DFT results

Ge2HfO8Zr (I-4); DFT-PBEsol; volume per atom 10.3 Å³/atom